Calculated properties

1. AlGaPN (space group I-4m2, tetragonal): LDA (VWN) density of states within about 0.4 eV of the Fermi level 0.322 states/eV per atom
2. B<sub>3</sub>N<sub>2</sub>As (space group I-4m2, tetragonal), +0.75% axial strain in the [110] direction: DFT-PBEsol volume 8.2 Å³ per atom
3. Hf6TeSe3 (space group Amm2), +1% biaxial strain in the (001) plane: r²SCAN+rVV10 computed band gap 0.00 eV
4. Ga<sub>2</sub>PAs (space group P2<sub>1</sub>/m, monoclinic): DFT-r2SCAN transverse speed of sound in a polycrystal 3.323 km/s, elastic Debye temperature 392.3 K
5. LaNi<sub>2</sub> (space group Fd-3m, cubic), in the LaRh<sub>2</sub> lattice: DFT-PBEsol computed band gap 0.00 eV; vs expt.: unstrained LaNi2 (phase not stated): band gap = 0 eV (a metal, no gap)
6. K<sub>2</sub>CoF<sub>2</sub>Br<sub>2</sub> (space group C2/m, monoclinic), biaxial ε<sub>∥</sub> = +1%, (001) plane: r²SCAN+rVV10 volume 22.1 Å³ per atom
7. AgNCO (space group Cmcm, orthorhombic), (010) biaxial strain, ε<sub>∥</sub> = +1.6%, ε<sub>⊥</sub> = 0: RS-DDH computed smallest direct gap 4.279 eV
8. WMoCoAl (space group F-43m, cubic): DFT-HSE06 density of states within about 0.2 eV of the Fermi level 0.039 states/eV per atom, shear modulus (Hill average) 124.0 GPa, Young's modulus (Hill average) 318.0 GPa, elastic constant C11 403.5 GPa, elastic constant C12 163.7 GPa, elastic constant C44 126.8 GPa
9. Tl<sub>2</sub>TiBr<sub>6</sub> (space group C2/m, monoclinic), in the Tl<sub>2</sub>ZrBr<sub>6</sub> lattice: DFT-HSE06 computed band gap 2.59 eV
10. Ta<sub>2</sub>Fe<sub>2</sub>Ir<sub>3</sub>Rh (space group Fmmm, orthorhombic): DFT-r2SCAN magnetic moment 0.66 μB per atom
11. GaAlSb<sub>2</sub> (space group I-42d, tetragonal): DFT-PBEsol volume 28.9 Å³ per atom
12. Mg<sub>3</sub>CdB<sub>8</sub> (space group P6/mmm, hexagonal): MACE-MPA-0 (machine-learned potential) elastic constant C44 45.52 GPa, highest zone-centre vibration of the computed cell 698.5 cm⁻¹, Poisson's ratio (Hill average) 0.276, longitudinal speed of sound in a polycrystal 8.632 km/s, transverse speed of sound in a polycrystal 4.799 km/s, elastic Debye temperature 743.7 K